First-principles data

Q: What does RPBE ΔSCF on r2SCAN+rVV10 geometries give for a Mo atom (in Cl3MoO; bonded to O and 3 Cl, and to O of the surface) of reacted MoOCl4 (split into Cl3MoO (on Ir and O) and Cl (on Ir)) on Ir(111) slab with a p(2×2) array of O adatoms in threefold fcc positions (¼ monolayer) (at a coverage of 0.98/nm²) (remark: not checked against measurements; other products may be lower; less sure for a transition metal in a compound)?
A: The Mo 3d5/2 CLS after adding the surface's pre-adsorption work function (ref. Mo bonded to O and 4 Cl in MoOCl4 gas) is -4.31 eV.